DFT results

DFT-HSE06 gives a Ba2 O2 S2 Si1(010) slab (P21/m) (9.1 Å film) a computed smallest direct gap of 4.304 eV. r2SCAN+rVV10 predicts that the lanthanum nickel nitride La2NiN2 (I4/mmm) has a density of states within about 0.4 eV of the Fermi level of 0.374 states/eV per atom. HISS gives a neutral antimony vacancy in gold silver antimonide Au5AgSb (P4/mmm) (28-atom cell) a density of states within about 0.4 eV of the Fermi level of 0.300 states/eV per atom. PET-MAD-S 1.6 (machine-learned potential) gives the copper phosphide Cu2P (P4/nmm) (remark: without LO-TO splitting) a highest zone-center phonon frequency of 373 cm⁻¹. MS0 gives Mo5S3Se7 (Cm) (remark: doubtful: it includes the strain energy of another functional's geometry) a formation energy of -0.7 eV per atom. DFT-HSE06 gives the (100) surface of SrRhZn (P4/nmm) (9.0 Å film) (remark: doubtful: it includes the strain energy of another functional's geometry) a surface energy of 0.9 J/m². DFT-r2SCAN predicts that the yttrium scandium indium nitride YSc6InN8 (C2/m) has a computed widest gap near the Fermi level of 0.785 eV and a computed gap between filled and empty levels of 0.785 eV. DFT-PBEsol gives Ga substituting for Cd in Cd2ZnSe3 (Imm2) (1 in 10) a substitution energy of 0.9 eV. DFT-HSE06 predicts that V5Rh4Pd intermetallic (P4/mmm) has a formation energy of -0.4 eV per atom. OFR2 predicts that the calcium niobium oxide Ca5NbO6 (C2/m) (remark: doubtful: it includes the strain energy of another functional's geometry) has a formation energy of -2.7 eV per atom. DFT-HSE06 gives an At1 K2 La1 O6(110) slab (Fm-3m) (9.2 Å film) a surface energy of 1.0 J/m². DFT-r2SCAN predicts that a neutral fluorine vacancy (next to 1 Ag) in strontium silver bismuth fluoride SrAg2BiF8 (P-1) (36-atom cell, from the pure elements) has a formation energy of 1.8 eV. DFT-PBEsol predicts that Ir5Co4 (I4/mmm) (remark: not the ground state) has a computed band gap of 0.0 eV. DFT-r2SCAN predicts that Sc2HfIr2 intermetallic (P-3m1) has a density of states within about 0.4 eV of the Fermi level of 0.577 states/eV per atom. DFT-r2SCAN gives SrMgIn3 (I-4m2) a density of states within about 0.4 eV of the Fermi level of 0.246 states/eV per atom. DFT-HSE06 predicts that gallium substituting for lead in Br2 Cl2 In2 Pb1 (P-1) (1 in 5) has a computed widest gap near the Fermi level of 1.154 eV and a computed gap between filled and empty levels of 0.000 eV.